DFT results

gaseous HfH(NMe2), name: (dimethylamido)hydridohafnium
functional: B2GP-PLYP-D3(BJ)//ωB97X-D3(BJ)
remark: the spin-orbit correction may lower a closed shell slightly too much
electronic energy of the triplet state with respect to the singlet state: 0.50 eV

gaseous Rh(OH)3, name: trihydroxorhodium
functional: ωB97M-V//ωB97X-D3(BJ)
electronic energy of the triplet state with respect to the singlet state: 0.45 eV

gaseous IrOF, name: fluorooxoiridium
functional: PBE0-D3(BJ)//ωB97X-D3(BJ)
electronic energy of the triplet state with respect to the singlet state: 0.53 eV

gaseous Hf(EtCp)(NMe2), name: (dimethylamido)(ethylcyclopentadienyl)hafnium
functional: r2SCAN-D4//ωB97X-D3(BJ)
electronic energy of the triplet state with respect to the singlet state: -0.01 eV

gaseous Ru(allyl)(CO)⁻, singlet, anion of: (allyl)(carbonyl)ruthenium
functional: ωB97M-V//ωB97X-D3(BJ)
remark: a ground state's spin is unsure
electronic energy of the triplet state with respect to the singlet state: 0.10 eV

gaseous HfCpCl2⁻, singlet, anion of: dichloro(cyclopentadienyl)hafnium
functional: ωB97M-V//ωB97X-D3(BJ)
remark: a ground state's spin is unsure
electronic energy of the triplet state with respect to the singlet state: 0.17 eV

gaseous TaF2(NH2), name: amidodifluorotantalum
functional: B2GP-PLYP-D3(BJ)//ωB97X-D3(BJ)
electronic energy of the triplet state with respect to the singlet state: 0.30 eV

gaseous IrMeF⁻, singlet, rearranged, anion of: fluoro(methyl)iridium
functional: ωB97M-V//ωB97X-D3(BJ)
remark: a ground state's spin is unsure
electronic energy of the triplet state with respect to the singlet state: -0.08 eV

gaseous Rh(acac), name: (acetylacetonato)rhodium
functional: ωB97M-V//ωB97X-D3(BJ)
remark: a ground state's spin is unsure; spin-contaminated
electronic energy of the triplet state with respect to the singlet state: 0.06 eV

gaseous HfCpH, name: (cyclopentadienyl)hydridohafnium
functional: B2GP-PLYP-D3(BJ)//ωB97X-D3(BJ)
remark: a ground state's spin is unsure; a structure keeps a stray imaginary mode
electronic energy of the triplet state with respect to the singlet state: 0.08 eV

gaseous OsOF4, name: tetrafluorooxoosmium
functional: B2GP-PLYP-D3(BJ)//ωB97X-D3(BJ)
electronic energy of the triplet state with respect to the singlet state: 0.50 eV

gaseous MoCp(CO)3⁺, singlet, cation of: tricarbonyl(cyclopentadienyl)molybdenum
functional: B2GP-PLYP-D3(BJ)//ωB97X-D3(BJ)
electronic energy of the triplet state with respect to the singlet state: 0.30 eV

gaseous RhO(OH)2⁻, singlet, anion of: dihydroxooxorhodium
functional: B2GP-PLYP-D3(BJ)//ωB97X-D3(BJ)
remark: a ground state's spin is unsure
electronic energy of the triplet state with respect to the singlet state: 0.17 eV

gaseous MoCp(allyl)(CO), name: (allyl)(carbonyl)(cyclopentadienyl)molybdenum
functional: B2GP-PLYP-D3(BJ)//ωB97X-D3(BJ)
remark: a ground state's spin is unsure
electronic energy of the triplet state with respect to the singlet state: 0.29 eV

gaseous Zn(NHMe)⁺, singlet, cation of: (methylamido)zinc
functional: r2SCAN-D4//ωB97X-D3(BJ)
remark: a ground state's spin is unsure; the ion is at best metastable
electronic energy of the triplet state with respect to the singlet state: 0.06 eV

gaseous La(OMe)2⁻, singlet, anion of: dimethoxolanthanum
functional: B2GP-PLYP-D3(BJ)//ωB97X-D3(BJ)
electronic energy of the triplet state with respect to the singlet state: 0.55 eV

gaseous HfCp⁺, singlet, cation of: (cyclopentadienyl)hafnium
functional: ωB97M-V//ωB97X-D3(BJ)
remark: a ground state's spin is unsure; spin-contaminated
electronic energy of the triplet state with respect to the singlet state: 0.14 eV

gaseous WSF3⁻, singlet, anion of: trifluorosulfidotungsten
functional: B2GP-PLYP-D3(BJ)//ωB97X-D3(BJ)
electronic energy of the triplet state with respect to the singlet state: 0.32 eV

gaseous WF3Cl, name: chlorotrifluorotungsten
functional: PBE0-D3(BJ)//ωB97X-D3(BJ)
remark: a ground state's spin is unsure
electronic energy of the triplet state with respect to the singlet state: 0.01 eV

gaseous Ta(O)H2⁻, singlet, anion of: dihydridooxotantalum
functional: PBE0-D3(BJ)//ωB97X-D3(BJ)
remark: a ground state's spin is unsure
electronic energy of the triplet state with respect to the singlet state: -0.08 eV

gaseous Rh(CO)⁻, singlet, anion of: carbonylrhodium
functional: PBE0-D3(BJ)//ωB97X-D3(BJ)
electronic energy of the triplet state with respect to the singlet state: 0.62 eV

gaseous NbO(NH2)2⁻, singlet, anion of: diamidooxoniobium
functional: B2GP-PLYP-D3(BJ)//ωB97X-D3(BJ)
electronic energy of the triplet state with respect to the singlet state: 0.50 eV

gaseous FeH(CO)4⁺, singlet, cation of: tetracarbonylhydridoiron
functional: PBE0-D3(BJ)//ωB97X-D3(BJ)
electronic energy of the triplet state with respect to the singlet state: 0.15 eV

gaseous Pd(O2CH)⁻, singlet, rearranged, anion of: (formato)palladium
functional: ωB97M-V//ωB97X-D3(BJ)
electronic energy of the triplet state with respect to the singlet state: 0.63 eV

gaseous LaMe, name: methyllanthanum
functional: PBE0-D3(BJ)//ωB97X-D3(BJ)
electronic energy of the triplet state with respect to the singlet state: 0.07 eV

gaseous MoCp2Br⁺, singlet, cation of: bromobis(cyclopentadienyl)molybdenum
functional: PBE0-D3(BJ)//ωB97X-D3(BJ)
remark: a ground state's spin is unsure
electronic energy of the triplet state with respect to the singlet state: -0.04 eV

gaseous Zr(NH2)(NMe2)2⁻, singlet, anion of: amidobis(dimethylamido)zirconium
functional: B2GP-PLYP-D3(BJ)//ωB97X-D3(BJ)
electronic energy of the triplet state with respect to the singlet state: 0.70 eV

gaseous RuHCl3, name: trichlorohydridoruthenium
functional: r2SCAN-D4//ωB97X-D3(BJ)
remark: a ground state's spin is unsure
electronic energy of the triplet state with respect to the singlet state: -0.04 eV

gaseous AlMe(hfac)⁻, singlet, anion of: (hexafluoroacetylacetonato)(methyl)aluminium
functional: ωB97M-V//ωB97X-D3(BJ)
remark: a ground state's spin is unsure
electronic energy of the triplet state with respect to the singlet state: 0.35 eV

gaseous Ta(NtBu)(NH2), name: amido(tert-butylimido)tantalum
functional: B2GP-PLYP-D3(BJ)//ωB97X-D3(BJ)
remark: spin-contaminated
electronic energy of the triplet state with respect to the singlet state: 0.38 eV

gaseous Re(OH)4⁺, singlet, cation of: tetrahydroxorhenium
functional: PBE0-D3(BJ)//ωB97X-D3(BJ)
electronic energy of the triplet state with respect to the singlet state: 0.25 eV

gaseous Ru(CO)3, name: tricarbonylruthenium
functional: ωB97M-V//ωB97X-D3(BJ)
electronic energy of the triplet state with respect to the singlet state: 0.30 eV